Calculated properties

- a-SiO2 slab with 4.1 surface OH per nm², reaction [C2H3O2]* + WCl5 → Cl* + [C2H3O2]WCl4 at a full inhibitor layer of acetic acid (bound by AcOH + OH* → C2H3O2* + H2O; 3.4 per nm²), 1.45 nm² surface unit cell: r²SCAN+rVV10 (remark: an unconfirmed saddle; one patch of a glass that a learned potential made; the slab has a lower form) reacting W-O distance at the transition state 2.39 Å, reacting Cl-Si distance at the transition state 2.52 Å, reacting W-Cl distance at the transition state 2.55 Å, reacting O-Si distance at the transition state 1.87 Å